| Formula | Symmetry | Functional | Bulk modulus B [GPa] |
|---|---|---|---|
| Co2Pt3Ge3 | Pbam, no. 55 | DFT (r2SCAN) | 159 |